With HSE06 hybrid DFT, we obtain for WVNb (space group I4mm) (on the lattice of VCrW) a lowest Γ-point phonon frequency excluding acoustic modes (imaginary reported as negative) of 219.9 cm-1. Calculations on Al₂GaCo₃ (space group P4/mmm) with DFT-LDA yield a ΔHf of -0.60 eV per atom. With DFT-LDA, we obtain for Au₄PdCa (space group F4̄3m) a density of states within about 0.2 eV of the Fermi energy of 0.213 states/eV per atom. Calculations on BaMn2Sb2 (space group Fmmm) with DFT (PBEsol) (remark: doubtful) yield a unit-cell parameter b of 6.304 Å. Calculations on Ga₂HgS₂Se₂ (space group C2) (at 1 GPa) with r2SCAN meta-GGA yield a lattice constant a of 7.898 Å, a unit-cell parameter b of 10.46 Å, a lattice parameter c of 5.607 Å, a D_calc of 5.573 g/cm³, a mean NN distance of 2.360 Å and a d_max from Ga to its first coordination shell of 2.409 Å. With PET-OMAD-S+D3(BJ) (machine-learned potential), we obtain for ordered Sn₀.₇₅Ge₀.₂₅O₂ (space group Immm) a cell volume per atom of 11.3 Å³ per atom. With AM05, we obtain for Rh₃W (space group Pm3̄m) an elastic stiffness c44 of 219.6 GPa, a Poisson's ratio νH in the Hill approximation of 0.268, a polycrystalline longitudinal sound velocity of 6.244 km s⁻¹, a S-wave velocity of the polycrystalline material of 3.514 km s⁻¹ and a Debye characteristic temperature from elastic data of 484.1 K. With PET-OMat-S (machine-learned potential), we obtain for Zn₂Ge₂P₂SbAs (space group P1) a ΔHf of -0.13 eV per atom.